Calculated properties

Compound & measured & Theory & Remark & Result \\
\hline
Al(111) on top of cubic CuI(111)A, coincidence cell 3 & - & r²SCAN+rVV10 with HSE06 band edges & this method failed a lab check: a barrier's change between two metals on one substrate & electron barrier height 1.84 eV; hole barrier height 0.718 eV \\
Ru(10-11) on top of ScAlN$_{2}$(110) [wurtzite (10-10)] & - & r²SCAN+rVV10 with HSE06 band edges & this method failed a lab check: a barrier's change between two metals on one substrate & electron barrier height 2.16 eV; hole barrier height 2.05 eV \\
Pd(111) on top of MgSb$_{2}$O$_{6}$(100), coincidence cell 2 & - & r²SCAN+rVV10 with HSE06 band edges & this method failed a lab check: a barrier's change between two metals on one substrate & electron barrier height 0.645 eV; hole barrier height 2.63 eV \\
ZrGe$_{2}$ on an In$_{2}$AsP(110) substrate & - & r²SCAN with HSE06 band edges & this method failed a lab check: a barrier's change between two contacts on one III–V crystal; this method failed a lab check: a barrier's change between two nitrides or other such compounds on Si or Ge & electron barrier height -0.271 eV; hole barrier height 1.02 eV \\
Ru(10-10) on top of cubic SrZrO$_{3}$(100) & - & r²SCAN+rVV10 with HSE06 band edges & this method failed a lab check: a barrier's change between two metals on one substrate & electron barrier height 2.14 eV; hole barrier height 2.71 eV \\
CoSi on an In$_{2}$AsP(110) substrate & - & r²SCAN with HSE06 band edges & this method failed a lab check: a barrier's change between two contacts on one III–V crystal; this method failed a lab check: a barrier's change between two nitrides or other such compounds on Si or Ge & electron barrier height -0.0494 eV; hole barrier height 0.800 eV \\
Ti$_{5}$Se$_{4}$(100) on top of Zn$_{2}$SnO$_{4}$(010) [spinel (110)] & - & r²SCAN+rVV10 with HSE06 band edges & this method failed a lab check: a barrier's change between two metals on one substrate & electron barrier height 0.0256 eV; hole barrier height 2.79 eV \\
a-Ta$_{0.7}$Si$_{0.3}$O$_{2.35}$/GaN interface & - & r²SCAN with hybrid band edges & a learned potential made the glass; this method failed a lab check: barrier for electrons & conduction band offset (CBO, Ta$_{0.7}$Si$_{0.3}$O$_{2.35}$ relative to GaN) 1.46 eV \\
ScSb(100) on top of InGaP$_{2}$(100) [zincblende (110)] & - & r²SCAN+rVV10 with HSE06 band edges & this method failed a lab check: a barrier's change between two metals on one substrate & electron barrier height 1.03 eV; hole barrier height 0.748 eV \\
1L-MoTe$_{2}$ supported on MoSi$_{2}$(110) & - & r²SCAN+rVV10 with HSE06 band edges & this method failed a lab check: a barrier's change between two contacts, against spectra & electron barrier height 0.569 eV; hole barrier height 0.807 eV \\
TiAlN$_{2}$(001) [rock salt (100)] on top of LiF(100), coincidence cell 2 & - & r²SCAN+rVV10 with HSE06 band edges & this method failed a lab check: a barrier's change between two metals on one substrate & electron barrier height 3.81 eV; hole barrier height 8.04 eV \\
V$_{2}$C(111) on top of monoclinic HfO$_{2}$(11-1) & - & r²SCAN+rVV10 with HSE06 band edges & this method failed a lab check: a barrier's change between two metals on one substrate & electron barrier height 1.45 eV; hole barrier height 4.21 eV \\
YH$_{2}$(111) on top of SiGe(110) & - & r²SCAN+rVV10 with HSE06 band edges & this method failed a lab check: a barrier's change between two metals on one substrate & electron barrier height 0.959 eV; hole barrier height 0.0495 eV \\
Ni(001) deposited on baddeleyite-type HfO$_{2}$(001) & Ni on HfO2: Schottky barrier for electrons 3.4 eV (ALD film on (100) Si, internal photoemission) & r²SCAN+rVV10 with HSE06 band edges & - & electron barrier height 1.87 eV \\
MoB$_{2}$(10-14) on top of ZnSe(110) & - & r²SCAN+rVV10 with HSE06 band edges & this method failed a lab check: a barrier's change between two metals on one substrate & electron barrier height 0.689 eV; hole barrier height 1.65 eV \\
WGe$_{2}$ on a Si(111) substrate & - & r²SCAN with HSE06 band edges & - & electron barrier height 0.677 eV; hole barrier height 0.442 eV \\
Dy on an AlP(110) substrate & - & r²SCAN with HSE06 band edges & this method failed a lab check: a barrier's change between two contacts on one III–V crystal; this method failed a lab check: a barrier's change between two nitrides or other such compounds on Si or Ge; 4f levels left out & electron barrier height 0.434 eV; hole barrier height 1.82 eV \\
1L-antimonene supported on Cu$_{3}$Au(111) & - & r²SCAN+rVV10 with HSE06 band edges & this method failed a lab check: a barrier's change between two contacts, against spectra & electron barrier height 0.720 eV; hole barrier height 0.749 eV \\
1L-PtTe$_{2}$ supported on Hf(10-10) & - & r²SCAN+rVV10 with HSE06 band edges & the sheet didn't stay whole; this method failed a lab check: a barrier's change between two contacts, against spectra & electron barrier height 1.25 eV; hole barrier height -0.594 eV \\
Pt on a CdSe(10-10) substrate & Pt on CdSe: Schottky barrier for electrons 0.37 eV (300 K, n-type) & r²SCAN with HSE06 band edges & this method failed a lab check: a barrier's change between two contacts on one III–V crystal; this method failed a lab check: a barrier's change between two nitrides or other such compounds on Si or Ge & electron barrier height 0.150 eV; hole barrier height 1.26 eV \\
Al(111) on top of Si(111) & Al on Si: Schottky barrier for electrons 0.72 eV (single crystal, (111) face, n-type, I-V), Schottky barrier for holes 0.58 eV (300 K) & r²SCAN+rVV10 with HSE06 band edges & this method failed a lab check: a barrier's change between two metals on one substrate & electron barrier height 0.501 eV; hole barrier height 0.615 eV \\
1L-WSSe (Se side down) supported on Sb(0001) & - & r²SCAN+rVV10 with HSE06 band edges & this method failed a lab check: a barrier's change between two contacts, against spectra & electron barrier height 0.791 eV; hole barrier height 1.14 eV \\
RuO$_{2}$ on a Ge(001) substrate & - & r²SCAN with HSE06 band edges & this method failed a lab check: a barrier's change between two nitrides or other such compounds on Si or Ge & electron barrier height 0.244 eV; hole barrier height 0.409 eV \\
Ni(001) deposited on Pb-terminated PbTiO$_{3}$(100) & - & r²SCAN+rVV10 with HSE06 band edges & - & electron barrier height 1.28 eV \\
Ni$_{2}$In$_{3}$(10-10) on top of AlN(10-10) & - & r²SCAN+rVV10 with HSE06 band edges & this method failed a lab check: a barrier's change between two metals on one substrate & electron barrier height 3.08 eV; hole barrier height 2.56 eV \\
W(110) deposited on Ta$_{2}$O$_{5}$(100) & W on Ta2O5 (amorphous): Schottky barrier for electrons 0.67 eV (film, effective barrier, bottom interface, CVD Ta2O5 on W, I-V temperature dependence) & r²SCAN+rVV10 with HSE06 band edges & - & electron barrier height 1.24 eV \\
Fm-3m Pt(110) on Cmce LaOS(110) & - & r²SCAN+rVV10 with HSE06 band edges & this method failed a lab check: a barrier's change between two metals on one substrate & electron barrier height 2.04 eV; hole barrier height 0.471 eV \\
DyH$_{2}$(111) on top of SrF$_{2}$(111), coincidence cell 2 & - & r²SCAN+rVV10 with HSE06 band edges & this method failed a lab check: a barrier's change between two metals on one substrate; 4f levels left out & electron barrier height 1.46 eV; hole barrier height 7.61 eV \\
CaSi on a CdS(0001) substrate & - & r²SCAN with HSE06 band edges & this method failed a lab check: a barrier's change between two contacts on one III–V crystal; this method failed a lab check: a barrier's change between two nitrides or other such compounds on Si or Ge & electron barrier height -0.202 eV; hole barrier height 2.37 eV \\
Hf$_{3}$Ge$_{2}$(100) on top of SrO(100) & - & r²SCAN+rVV10 with HSE06 band edges & this method failed a lab check: a barrier's change between two metals on one substrate & electron barrier height 1.06 eV; hole barrier height 3.71 eV \\
Co(0001) on Sr-ended SrZrO3(101) (orthorhombic perovskite structure) & - & r²SCAN+rVV10 with HSE06 band edges & - & electron barrier height 1.64 eV \\
monolayer GeSe on Nb2CS2 & - & r²SCAN+rVV10 with HSE06 band edges & this method failed a lab check: a barrier's change between two contacts, against spectra & electron barrier height 1.80 eV; hole barrier height 0.0689 eV \\